Calculated properties

r²SCAN+rVV10 predicts that Cd$_2$InSbTe$_2$ [Pmn2$_1$] has a total magnetic moment per atom of 0.00 μB per atom.